{"compound": "ReSnS2Se2", "space_group": "P-6m2", "method": "PBE", "remark": "doubtful: it includes the strain energy of another functional's geometry", "formation energy from the elements [eV atom⁻¹]": -0.02}
{"compound": "MgPbO2", "space_group": "P4/nmm", "method": "SevenNet-l3i5 (machine-learned potential)", "remark": "doubtful: it includes the strain energy of another functional's geometry", "formation energy from the elements [eV atom⁻¹]": -1.69}
{"compound": "ZnPtHf2", "space_group": "P4mm", "method": "LAK", "remark": "doubtful: it includes the strain energy of another functional's geometry", "formation energy from the elements [eV atom⁻¹]": -0.63}
{"compound": "TiNiGeSi", "space_group": "Pmn21", "method": "PBE", "remark": "doubtful: it includes the strain energy of another functional's geometry", "formation energy from the elements [eV atom⁻¹]": -0.39}
{"compound": "PtCoRuSi6", "space_group": "Cmmm", "method": "MACE-MPA-0 (machine-learned potential)", "formation energy from the elements [eV atom⁻¹]": -0.41}
{"compound": "AgAu4Pd", "space_group": "P-6m2", "method": "PBE", "formation energy from the elements [eV atom⁻¹]": 0.00}
{"compound": "ordered Mg0.5Zn0.5O", "space_group": "Cm", "method": "PBE", "remark": "doubtful: it includes the strain energy of another functional's geometry", "formation energy from the elements [eV atom⁻¹]": -2.01}
{"compound": "WTiN2", "space_group": "P3m1", "method": "PBEsol", "remark": "doubtful: it includes the strain energy of another functional's geometry", "formation energy from the elements [eV atom⁻¹]": -0.90}
{"compound": "GaB3N2As2", "space_group": "Imm2", "method": "r²SCAN+D3(BJ)", "formation energy from the elements [eV atom⁻¹]": 0.09}
{"compound": "ordered Hf0.5Zr0.5NbO4", "space_group": "P2/m", "method": "PBE", "formation energy from the elements [eV atom⁻¹]": -2.85}
{"compound": "Ta2NS", "space_group": "Amm2", "method": "PBEsol", "formation energy from the elements [eV atom⁻¹]": -0.69}
{"compound": "SeS", "space_group": "P1", "system": "P1 ordered phase, 33% dissimilar pairs", "method": "r²SCAN+D3(BJ)", "remark": "doubtful: it includes the strain energy of another functional's geometry", "formation energy from the elements [eV atom⁻¹]": -0.01}
{"compound": "SnAs2Se2Te2", "space_group": "R3m", "method": "LDA", "formation energy from the elements [eV atom⁻¹]": -0.14}
{"compound": "Pb2ZrTiO6", "space_group": "P4mm", "method": "rSCAN", "remark": "doubtful: it includes the strain energy of another functional's geometry", "formation energy from the elements [eV atom⁻¹]": -2.70}
{"compound": "GaCoFeMn", "space_group": "F-43m", "method": "PBEsol", "formation energy from the elements [eV atom⁻¹]": -0.15}
{"compound": "Al4Pt", "space_group": "Ccce", "method": "MACE-MPA-0 (machine-learned potential)", "formation energy from the elements [eV atom⁻¹]": -0.39}
{"compound": "SnPN3", "space_group": "Amm2", "method": "PET-OMat-S (machine-learned potential)", "formation energy from the elements [eV atom⁻¹]": -0.04}
{"compound": "SnC8Si", "space_group": "Cm", "method": "PBEsol", "formation energy from the elements [eV atom⁻¹]": 0.74}
{"compound": "InGa3P2As2", "space_group": "Amm2", "method": "PET-OMat-S (machine-learned potential)", "formation energy from the elements [eV atom⁻¹]": -0.31}
{"compound": "ordered Na1.5Li0.5MnO3", "space_group": "P-31m", "method": "PBE+U", "formation energy from the elements [eV atom⁻¹]": -1.96}
{"compound": "Al2Hg3S6", "space_group": "R3", "method": "SevenNet-l3i5 (machine-learned potential)", "formation energy from the elements [eV atom⁻¹]": -0.53}
{"compound": "BiPbZn2", "space_group": "Pm", "method": "PBEsol+D3", "remark": "doubtful: it includes the strain energy of another functional's geometry", "formation energy from the elements [eV atom⁻¹]": 0.15}
{"compound": "Ni3RuSi4", "space_group": "Pm", "method": "PBE", "formation energy from the elements [eV atom⁻¹]": -0.54}
{"compound": "β-GeTe", "method": "r2SCAN", "remark": "doubtful: it includes the strain energy of another functional's geometry", "formation energy from the elements [eV atom⁻¹]": 0.00, "measured": "GeTe (R3m): formation enthalpy = -0.174 eV/atom"}